Computed values

crystal & symmetry & system & theory & result \\
\hline
Br$_{2}$I$_{2}$InLi & #10 & 2D sheet, 1-layer-thick film & HSE06@PBE & calculated minimum direct band gap 2.654 eV \\
GaAl3As4 & Cm & (010) surface, 6.0 Å film & DFT-LDA & γ$_{surf}$ 0.85 J/m2 \\